DFT results

regular Al-O bond near the interface of Al2O3 on As-terminated In0.5Ga0.5As(001), 1.7 Å into the amorphous Al2O3 from interface 1, the upper As-terminated (001) face of In0.5Ga0.5As against Al2O3, total charge 0, reaction: Al-O + H2 → Al-H + H-O by r2SCAN (remark: one path at one site in one model; may include a change elsewhere in the stack; not checked against measurements) → forward reaction barrier 0.97 eV, reverse barrier 1.55 eV, reaction energy -0.58 eV
Ca-Zr co-doped h-BN-like GaN (8.33% Ca, 8.33% Zr of cation sites), constrained to be planar, pinned to the wurtzite polymorph's (0001) surface mesh, biaxial in-plane strain of -2%, cation disorder from a single Ga40Ca4Zr4N48 SQS by r²SCAN+rVV10 (remark: not checked against measurements) → relative energy (wurtzite film = 0) 531.8 meV per formula unit